{"formula": "trigonal Nb₂N", "sg": "P3̄1m", "case": "point defect Ru_Nb", "xc": "r2SCAN", "remark": "not checked against measurements", "solution energy of Ru relative to bulk Ru and bulk Nb [eV]": 2.16}